Simulation summary

With r²SCAN+rVV10, we obtain for a (100)-oriented AgCoGaO3 surface (No. 31) (film 6.0 angstroms in thickness) a net moment of 0.51 μB/atom.
Calculations on a sheet of MnNiCl2Br2 (C2/m) (1 layer) with r²SCAN+rVV10 yield a net moment of 1.17 μB/atom.
Measurements on Co (Fm-3m) find a saturation moment per atom of 1.7 μB (close-packed cubic). Calculations on Co (Fm-3m) with LDA yield a net moment of 1.69 μB/atom.
With RPBE, we obtain for the (100) surface of Mn2Fe2Co (C2/m) (17.2 Å film) a net moment of 2.00 μB/atom.
Calculations on Ru2Rh4CoPtAl8 (I4mm) with PBEsol yield a net moment of 0.02 μB/atom.
With r²SCAN+rVV10, we obtain for a (001)-cut slab of CrO2 (approx. thickness 7 Å, S instead of the outermost O) a net moment of 0.67 μB/atom.
With r2SCAN, we obtain for a (111)-oriented CeB6 surface (No. 221) (film 4.7 angstroms in thickness) a net moment of 0.13 μB/atom.
With LDA, we obtain for a (10-10) film of Pd (about 9 Å thick, with Ni for the outermost Pd) a net moment of 0.50 μB/atom.
Calculations on a (100)-oriented MgCuO2 surface (No. 31) (film 5.0 angstroms in thickness) with PBE yield a net moment of 0.25 μB/atom.
With PBEsol, we obtain for a (110)-oriented Fe2RuPb surface (No. 225) (film 4.3 angstroms in thickness) a net moment of 1.52 μB/atom.
Calculations on TiNbO4 (No. 22) with HSE03 yield a net moment of 0.11 μB/atom.
With PBEsol, we obtain for CrMnAlSb (No. 4) a net moment of 0.76 μB/atom.
Calculations on K4Na2MnCl8 (I4/mmm) with r2SCAN yield a net moment of 0.33 μB/atom.
Calculations on a (100)-oriented Ni3Fe surface (No. 59) (film 8.0 angstroms in thickness) with r2SCAN yield a net moment of 1.27 μB/atom.
With RPBE, we obtain for a (101)-oriented SrCo2As2 surface (No. 139) (film 11.3 angstroms in thickness) a net moment of 0.00 μB/atom.
Calculations on Co8Si2VGe (No. 6) with PBEsol yield a net moment of 0.19 μB/atom.
With PBEsol, we obtain for Ba2Sr2IrRhO8 (Amm2) a net moment of 0.08 μB/atom.
With r2SCAN, we obtain for a 2D sheet of Cr3CoS4Br4 a net moment of 0.75 μB/atom.
Calculations on FeSbO4 (No. 109) with PBE yield a net moment of 0.50 μB/atom.
Calculations on a (11-20)-cut slab of TaN (approx. thickness 7 Å, V instead of the outermost Ta) with PBE yield a net moment of 0.32 μB/atom.
When Fe (Im-3m) is measured, the saturation moment per atom is 2.22 μB (ground state). Calculations on bcc Fe (No. 229) with RPBE yield a net moment of 2.24 μB/atom.
With vdW-DF-cx, we obtain for a (11-20)-oriented AgCrSeTe surface (No. 160) (film 8.6 angstroms in thickness) a net moment of 0.75 μB/atom.
Calculations on VO2(R) with vdW-DF-cx yield a net moment of 0.33 μB/atom.
With r2SCAN, we obtain for a (111)-oriented Rb2OsBr6 surface (No. 225) (film 17.9 angstroms in thickness) a net moment of 0.22 μB/atom.